DFT (r2SCAN) run on BiAuPd₄ (space group C2/m) finished: average Bader charge of Pd = -0.12 e, average Bader charge of Au = -0.25 e, average Bader charge of Bi = 0.72 e
DFT (r2SCAN) run on Ga₈Ni₃Y₃ (space group C2/m) finished: average Bader volume of Y = 15.1 Å³, average Bader volume of Ni = 16.1 Å³, average Bader volume of Ga = 17.8 Å³